{"formula": "SiO₂ (amorphous, OH coverage 4.1 nm⁻²)", "case": "reaction O-H* + Si2H6 → O-SiH2(SiH3)* + H2 (first ligand exchange), 1.45 nm² supercell", "xc": "r2SCAN+rVV10", "remark": "one patch of a glass that a learned potential made; charges from the smooth valence density", "Bader atomic charge on the reacting Si centre at the saddle point [e]": 2.13}
{"formula": "a-Si₃N₄ slab terminated by NH₂ (4.3 nm⁻²) and NH (4.3 nm⁻²)", "case": "reaction [C2H3O2]* + Mo(NtBu)2(NMe2)2 → NMe2* + [C2H3O2]Mo(NtBu)2(NMe2) (Mo(NtBu)2(NMe2)2 = bis(tert-butylimido)bis(dimethylamido)molybdenum) at a full inhibitor layer of acetic acid (bound by AcOH + NH2* → C2H3O2* + NH3; 4.3 per nm²), 1.16 nm² supercell", "xc": "r2SCAN+rVV10", "remark": "an unconfirmed saddle; one patch of a glass that a learned potential made; other bonds change too; the slab has a lower form", "Bader net atomic charge of the reacting Si at the saddle point [e]": 3.16, "Bader net atomic charge of the reacting O at the saddle point [e]": -1.28, "Bader net atomic charge of the reacting Mo at the saddle point [e]": 2.31, "Bader net atomic charge of the reacting N at the saddle point [e]": -1.42}